DFT results

formula  system  functional  remark  result
amorphous In-Ga-Zn-O (In:Ga:Zn = 10:1:1)  O atom (neighbours In at 2.05 Å (which has 5 O), In at 2.09 Å (6 O), In at 2.10 Å (4 O); 2.18 Å from the defect) at an O vacancy (charge +2; the missing O was bonded to 4 In; nearest metals In at 2.2 Å, In at 2.4 Å, In at 2.7 Å, In at 2.8 Å and In at 3.5 Å)  HSE06 on r2SCAN geometries  such values missed their lab check; a learned potential made the glass  ¹⁷O quadrupole coupling C_Q (eQV_zz/h) 6.62 MHz; quadrupole asymmetry parameter η 0.39
amorphous Ga2O3  O atom (bonded to 3 Ga; 2.68 Å from the defect) at interstitial H (charge +1; as a hydroxyl; nearest metals Ga at 2.3 Å, Ga at 2.4 Å, Ga at 2.7 Å, Ga at 2.7 Å and Ga at 3.0 Å)  DFT-r2SCAN  such values missed their lab check; a learned potential made the glass  ¹⁷O quadrupole coupling C_Q (eQV_zz/h) 5.60 MHz; quadrupole asymmetry parameter η 0.13
amorphous In-Ga oxide (In:Ga = 1:2)  O atom (bonded to 1 In and 2 Ga; 3.19 Å from the defect) at an O vacancy holding one H (charge -1; as H on metal; the missing O was bonded to 2 Ga; nearest metals Ga at 1.4 Å, Ga at 1.7 Å, Ga at 2.6 Å, In at 2.9 Å and In at 3.5 Å)  HSE06 on r2SCAN geometries  such values missed their lab check; a learned potential made the glass; metals trap two of the electrons, and in HSE06 such forms are almost never as stable as charge +1  ¹⁷O quadrupole coupling C_Q (eQV_zz/h) 5.42 MHz
amorphous InGaO_x (In/Ga = 1/5)  O atom (bonded to 1 In and 2 Ga; 2.77 Å from the defect) at an O vacancy holding one H (charge -1; as H on metal; the missing O was bonded to 3 Ga; nearest metals Ga at 1.9 Å, Ga at 2.1 Å, Ga at 2.2 Å, Ga at 3.2 Å and Ga at 3.3 Å)  HSE06 on r2SCAN geometries  such values missed their lab check; a learned potential made the glass; metals trap two of the electrons, and in HSE06 such forms are almost never as stable as charge +1; the sign means little, as η is near 1  ¹⁷O quadrupole coupling C_Q (eQV_zz/h) 5.18 MHz
amorphous In-Ga-Zn-O (In:Ga:Zn = 1:4:1)  O atom (bonded to 2 Ga and 1 Zn; 2.83 Å from the defect) at an O vacancy (charge 0; the missing O was bonded to 2 Ga and 1 Zn; nearest metals Ga at 1.5 Å, Ga at 1.6 Å, Zn at 2.2 Å, Zn at 3.6 Å and Zn at 3.6 Å)  HSE06 on r2SCAN geometries  such values missed their lab check; a learned potential made the glass  ¹⁷O quadrupole coupling C_Q (eQV_zz/h) 4.90 MHz
amorphous InZnO_x (In/Zn = 5/1)  O atom (bonded to 4 In; 2.99 Å from the defect) at interstitial H (charge +1; as a hydroxyl; nearest metals In at 2.6 Å, In at 2.8 Å, In at 2.9 Å, In at 2.9 Å and In at 3.1 Å)  HSE06 on r2SCAN geometries  such values missed their lab check; a learned potential made the glass  ¹⁷O quadrupole coupling C_Q (eQV_zz/h) 3.59 MHz
amorphous Ga-Zn oxide (Ga:Zn = 1:1)  O atom (bonded to 2 Ga and 1 Zn; 3.70 Å from the defect) at an O vacancy holding one H (charge -1; as H on metal; the missing O was bonded to 2 Ga and 1 Zn; nearest metals Ga at 1.7 Å, Ga at 2.0 Å, Zn at 2.2 Å, Ga at 3.6 Å and Ga at 3.6 Å)  DFT-r2SCAN  such values missed their lab check; a learned potential made the glass; metals trap two of the electrons  ¹⁷O quadrupole coupling C_Q (eQV_zz/h) 5.74 MHz; quadrupole asymmetry parameter η 0.20
amorphous InGaO_x (In/Ga = 3/1)  O atom (bonded to 2 In and 1 Ga; 2.15 Å from the defect) at an O vacancy holding one H (charge +1; as H on metal; the missing O was bonded to 2 In and 2 Ga; nearest metals Ga at 1.9 Å, In at 2.3 Å, Ga at 2.4 Å, In at 2.5 Å and Ga at 3.4 Å)  DFT-r2SCAN  such values missed their lab check; a learned potential made the glass; the structure isn't a minimum in HSE06; includes a lasting rearrangement of the glass  ¹⁷O quadrupole coupling C_Q (eQV_zz/h) 6.61 MHz; quadrupole asymmetry parameter η 0.61
amorphous Ga-Zn oxide (Ga:Zn = 1:2)  O atom (bonded to 4 Zn; 3.73 Å from the defect) at interstitial H (charge +1; as a hydroxyl; nearest metals Zn at 2.3 Å, Zn at 2.5 Å, Ga at 2.6 Å, Zn at 2.8 Å and Zn at 2.9 Å)  HSE06 on r2SCAN geometries  such values missed their lab check; a learned potential made the glass  ¹⁷O quadrupole coupling C_Q (eQV_zz/h) -1.27 MHz
amorphous In-Ga-Zn-O (In:Ga:Zn = 2:3:1)  O atom (bonded to 1 In and 2 Ga; to 3 Ga without the defect; 2.46 Å from the defect) at interstitial H (charge -1; as a hydroxyl; nearest metals Ga at 2.4 Å, Ga at 2.5 Å, In at 2.6 Å, Ga at 2.7 Å and In at 2.9 Å)  DFT-r2SCAN  such values missed their lab check; a learned potential made the glass; it may ionize in a larger cell; metals trap two of the electrons, and in HSE06 such forms are almost never as stable as charge +1  ¹⁷O quadrupole coupling C_Q (eQV_zz/h) 5.36 MHz; quadrupole asymmetry parameter η 0.18
amorphous InZnO_x (In/Zn = 1/2)  O atom (bonded to 2 In and 1 Zn at 2.00 to 2.12 Å), quenched, defect-free, sample ID 7  HSE06 on r2SCAN geometries  such values missed their lab check; a learned potential made the glass; the sign means little, as η is near 1  ¹⁷O quadrupole coupling C_Q (eQV_zz/h) 3.46 MHz
amorphous In-Ga-Zn oxide (In:Ga:Zn = 3:1:1)  O atom (bonded to 2 In and 2 Zn; 2.84 Å from the defect) at interstitial H (charge -1; as H on metal; nearest metals In at 1.9 Å, In at 2.2 Å, Ga at 2.8 Å, Zn at 2.9 Å and In at 2.9 Å)  DFT-r2SCAN  such values missed their lab check; a learned potential made the glass; usually not the lowest form at this charge  ¹⁷O quadrupole coupling C_Q (eQV_zz/h) -1.62 MHz; quadrupole asymmetry parameter η 0.48
amorphous In-Ga-Zn-O (In:Ga:Zn = 1:1:4)  O atom (bonded to 1 In, 1 Ga and 1 Zn; 2.79 Å from the defect) at an O vacancy with one H 3.0 Å away (charge -1; as H on metal; the missing O was bonded to 1 In and 2 Zn; the metals nearest to the vacant site are In at 1.5 Å, Zn at 1.7 Å, Zn at 2.6 Å, Ga at 3.1 Å and Zn at 3.1 Å)  HSE06 on r2SCAN geometries  such values missed their lab check; a learned potential made the glass; metals trap two of the electrons, and in HSE06 such forms are almost never as stable as charge +1  ¹⁷O quadrupole coupling C_Q (eQV_zz/h) 4.30 MHz
amorphous InZnO_x (In/Zn = 2/1)  O atom (bonded to 4 Zn; 2.95 Å from the defect) at interstitial H (charge -1; as H on metal; nearest metals Zn at 1.6 Å, Zn at 1.8 Å, Zn at 2.9 Å, In at 2.9 Å and In at 3.1 Å)  LAK on r2SCAN geometries  such values missed their lab check; a learned potential made the glass; usually not the lowest form at this charge  ¹⁷O quadrupole coupling C_Q (eQV_zz/h) 2.04 MHz
amorphous InGaO_x (In/Ga = 1/1)  O atom (bonded to 2 In and 1 Ga; 3.39 Å from the defect) at an O vacancy holding one H (charge +1; as H on metal; the missing O was bonded to 3 In and 1 Ga; nearest metals In at 2.0 Å, In at 2.1 Å, Ga at 2.4 Å, In at 2.6 Å and In at 3.8 Å)  HSE06 on r2SCAN geometries  such values missed their lab check; a learned potential made the glass  ¹⁷O quadrupole coupling C_Q (eQV_zz/h) 3.14 MHz
amorphous In-Ga-Zn-O (In:Ga:Zn = 1:1:2)  O atom (bonded to 1 In and 2 Zn; to 2 In and 2 Zn without the defect; 2.26 Å from the defect) at an O vacancy (charge +2; the missing O was bonded to 1 Ga and 3 Zn; nearest metals Zn at 1.7 Å, Zn at 2.4 Å, Ga at 2.4 Å, Zn at 3.0 Å and Ga at 3.3 Å)  HSE06 on r2SCAN geometries  such values missed their lab check; a learned potential made the glass; includes a lasting rearrangement of the glass  ¹⁷O quadrupole coupling C_Q (eQV_zz/h) 3.19 MHz
amorphous InGaO_x (In/Ga = 2/1)  O atom (bonded to 2 In and 1 Ga; 3.38 Å from the defect) at interstitial H (charge +1; as a hydroxyl; nearest metals Ga at 2.4 Å, In at 2.6 Å, Ga at 2.8 Å, Ga at 2.9 Å and In at 3.0 Å)  HSE06 on r2SCAN geometries  such values missed their lab check; a learned potential made the glass  ¹⁷O quadrupole coupling C_Q (eQV_zz/h) 4.66 MHz
amorphous InGaZnO4  O atom (bonded to 1 In, 2 Ga and 1 Zn; 2.75 Å from the defect) at an O vacancy with one H 2.6 Å away (charge -1; as H on metal; the missing O was bonded to 1 In, 1 Ga and 1 Zn; the metals nearest to the vacant site are In at 1.5 Å, Ga at 1.6 Å, Ga at 2.6 Å, Ga at 3.5 Å and Ga at 3.6 Å)  HSE06 on r2SCAN geometries  such values missed their lab check; a learned potential made the glass; the structure isn't a minimum in HSE06; metals trap two of the electrons, and in HSE06 such forms are almost never as stable as charge +1  ¹⁷O quadrupole coupling C_Q (eQV_zz/h) 2.76 MHz
amorphous In-Ga-Zn oxide (In:Ga:Zn = 2:1:1)  O atom (bonded to 2 In and 1 Ga; to 3 In and 1 Ga without the defect; 3.08 Å from the defect) at an O vacancy holding one H (charge +1; as H on metal; the missing O was bonded to 1 In, 2 Ga and 1 Zn; nearest metals Ga at 1.8 Å, Zn at 1.8 Å, In at 2.2 Å, Ga at 2.9 Å and In at 3.7 Å)  DFT-r2SCAN  such values missed their lab check; a learned potential made the glass  ¹⁷O quadrupole coupling C_Q (eQV_zz/h) 5.60 MHz; quadrupole asymmetry parameter η 0.32
amorphous In-Ga-Zn-O (In:Ga:Zn = 1:3:6)  O atom (bonded to 2 Ga and 1 Zn at 1.85 to 2.02 Å) (the lower in coupling of 2 such), quenched, defect-free, sample ID 5  HSE06 on r2SCAN geometries  such values missed their lab check; a learned potential made the glass; the sign means little, as η is near 1  ¹⁷O quadrupole coupling C_Q (eQV_zz/h) 3.35 MHz
amorphous GaZnO_x (Ga/Zn = 5/1)  O atom (bonded to 2 Ga and 1 Zn; 3.93 Å from the defect) at interstitial H (charge -1; as a hydroxyl; nearest metals Ga at 2.5 Å, Ga at 2.8 Å, Ga at 2.8 Å, Ga at 2.8 Å and Zn at 3.2 Å)  DFT-r2SCAN  such values missed their lab check; a learned potential made the glass; metals trap two of the electrons  ¹⁷O quadrupole coupling C_Q (eQV_zz/h) 6.30 MHz; quadrupole asymmetry parameter η 0.24
amorphous In-Ga-Zn oxide (In:Ga:Zn = 2:1:3)  O atom (bonded to 2 In and 2 Zn; 2.73 Å from the defect) at an O vacancy with one H 3.7 Å away (charge +1; as H on metal; the missing O was bonded to 3 In and 2 Zn; the metals nearest to the vacant site are Zn at 2.2 Å, In at 2.2 Å, In at 2.3 Å, In at 2.5 Å and Zn at 2.5 Å)  HSE06 on r2SCAN geometries  such values missed their lab check; a learned potential made the glass  ¹⁷O quadrupole coupling C_Q (eQV_zz/h) 3.06 MHz
amorphous In-Zn oxide (In:Zn = 1:3)  O atom (bonded to 1 In and 3 Zn; 3.05 Å from the defect) at an O vacancy (charge +2; the missing O was bonded to 1 In and 3 Zn; nearest metals Zn at 2.4 Å, In at 2.4 Å, Zn at 2.5 Å, Zn at 2.7 Å and Zn at 2.9 Å)  LAK on r2SCAN geometries  such values missed their lab check; a learned potential made the glass  ¹⁷O quadrupole coupling C_Q (eQV_zz/h) 3.04 MHz
amorphous In-Ga-Zn oxide (In:Ga:Zn = 5:1:6)  O atom (bonded to 3 In and 1 Zn at 2.03 to 2.35 Å), defect-free, quenched sample 7  DFT-r2SCAN  such values missed their lab check; a learned potential made the glass  ¹⁷O quadrupole coupling C_Q (eQV_zz/h) -3.29 MHz; quadrupole asymmetry parameter η 0.56
amorphous In-Ga-Zn-O (In:Ga:Zn = 4:1:1)  O atom (of a hydroxyl; neighbours Zn at 1.98 Å (which has 4 O), In at 2.17 Å (6 O); H at 0.968 Å; 0.97 Å from the defect) at interstitial H (charge -1; as a hydroxyl; nearest metals Zn at 2.4 Å, In at 2.7 Å, In at 3.1 Å, Ga at 3.1 Å and Ga at 3.2 Å)  LAK on r2SCAN geometries  such values missed their lab check; a learned potential made the glass; it may ionize in a larger cell; metals trap two of the electrons, and in HSE06 such forms are almost never as stable as charge +1; includes a lasting rearrangement of the glass; the sign means little, as η is near 1  ¹⁷O quadrupole coupling C_Q (eQV_zz/h) -6.76 MHz; quadrupole asymmetry parameter η 0.76
amorphous In-Ga-Zn oxide (In:Ga:Zn = 1:2:1)  O atom (bonded to 1 In, 2 Ga and 1 Zn at 1.90 to 2.23 Å), defect-free, quenched sample 5  DFT-r2SCAN  such values missed their lab check; a learned potential made the glass  ¹⁷O quadrupole coupling C_Q (eQV_zz/h) 2.36 MHz; quadrupole asymmetry parameter η 0.84
amorphous GaZnO_x (Ga/Zn = 2/1)  O atom (bonded to 2 Ga; to 2 Ga and 1 Zn without the defect; 1.60 Å from the defect) at interstitial H (charge +1; as a hydroxyl; nearest metals Ga at 2.3 Å, Ga at 2.5 Å, Ga at 2.5 Å, Ga at 2.7 Å and Zn at 2.8 Å)  HSE06 on r2SCAN geometries  such values missed their lab check; a learned potential made the glass; includes a lasting rearrangement of the glass; the sign means little, as η is near 1  ¹⁷O quadrupole coupling C_Q (eQV_zz/h) 3.87 MHz
amorphous In2O3  O atom (bonded to 4 In; 2.72 Å from the defect) at interstitial H (charge -1; as H on metal; nearest metals In at 2.1 Å, In at 2.2 Å, In at 2.4 Å, In at 2.5 Å and In at 3.2 Å)  LAK on r2SCAN geometries  such values missed their lab check; a learned potential made the glass; usually not the lowest form at this charge; includes a lasting rearrangement of the glass  ¹⁷O quadrupole coupling C_Q (eQV_zz/h) 1.81 MHz
amorphous In-Ga-Zn-O (In:Ga:Zn = 3:2:1)  O atom (bonded to 3 Ga at 1.86 to 1.87 Å), quenched, defect-free, sample ID 5  HSE06 on r2SCAN geometries  such values missed their lab check; a learned potential made the glass  ¹⁷O quadrupole coupling C_Q (eQV_zz/h) 5.82 MHz
amorphous In-Ga-Zn oxide (In:Ga:Zn = 1:3:2)  O atom (bonded to 1 In, 1 Ga and 2 Zn; 3.38 Å from the defect) at an O vacancy holding one H (charge -1; as H on metal; the missing O was bonded to 2 Ga and 1 Zn; nearest metals Ga at 1.6 Å, Zn at 1.7 Å, Ga at 1.9 Å, Ga at 2.9 Å and Zn at 3.4 Å)  LAK on r2SCAN geometries  such values missed their lab check; a learned potential made the glass; it may ionize in a larger cell; metals trap two of the electrons, and in HSE06 such forms are almost never as stable as charge +1; the sign means little, as η is near 1  ¹⁷O quadrupole coupling C_Q (eQV_zz/h) -2.68 MHz
amorphous In-Ga-Zn-O (In:Ga:Zn = 2:1:2)  O atom (bonded to 3 In and 1 Zn; 3.18 Å from the defect) at an O vacancy holding one H (charge +1; as H on metal; the missing O was bonded to 1 In and 3 Zn; nearest metals Zn at 1.9 Å, Zn at 2.3 Å, Zn at 2.5 Å, In at 2.8 Å and Zn at 3.8 Å)  DFT-r2SCAN  such values missed their lab check; a learned potential made the glass  ¹⁷O quadrupole coupling C_Q (eQV_zz/h) 2.14 MHz; quadrupole asymmetry parameter η 0.57
amorphous GaZnO_x (Ga/Zn = 1/5)  O atom (bonded to 1 Ga and 2 Zn; 3.79 Å from the defect) at an O vacancy with one H 2.8 Å away (charge -1; as H on metal; the missing O was bonded to 1 Ga and 2 Zn; the metals nearest to the vacant site are Zn at 1.5 Å, Ga at 1.6 Å, Zn at 1.9 Å, Zn at 3.2 Å and Zn at 3.5 Å)  LAK on r2SCAN geometries  such values missed their lab check; a learned potential made the glass; metals trap two of the electrons, and in HSE06 such forms are almost never as stable as charge +1  ¹⁷O quadrupole coupling C_Q (eQV_zz/h) 5.26 MHz